{"compound": "triclinic Cu2CdGeSeS3", "space_group": "No. 1", "method": "DFT-PBEsol", "volume [Å³ per atom]": 20.2}